Computed values

a-HfO2 (6.7 OH/nm²), reaction C2H5* + H2O → C2H6O + H* at a full inhibitor layer of iodoethane (bound by EtI → C2H5* + I*; 1.7 per nm²), supercell area 1.19 nm², p_gas = 10 Pa
functional: transition-state theory on r2SCAN+rVV10
remark: this method missed its lab check on layers' densities and losses; one patch of a glass that a learned potential made; other bonds change too
Arrhenius-form activation energy for release of the gaseous product from the surface at 250 °C: 0.96 eV
log10 of the frequency factor for desorption of the gaseous product in s⁻¹ at 250 °C: 17.4
log10 of the rate coefficient for desorption of the gaseous product in s⁻¹ at 250 °C: 8.1

bare Cu(111) slab, reaction [C6H6N]* + Si(NCO)4 → NCO* + [C6H6N]Si(NCO)3 at a full inhibitor layer of aniline (bound by aniline → C6H6N* + ½ H2; 5.4 per nm²), supercell area 1.48 nm², p_gas = 10 Pa
functional: transition-state theory on r2SCAN+rVV10
remark: not checked against measurements; a surface atom is drawn up, over an unknown barrier; the separated products may be too high; with estimated vibrations
Arrhenius-form activation energy for release of the gaseous product from the surface at 250 °C: 0.88 eV
log10 of the frequency factor for desorption of the gaseous product in s⁻¹ at 250 °C: 19.3
log10 of the rate coefficient for desorption of the gaseous product in s⁻¹ at 250 °C: 10.9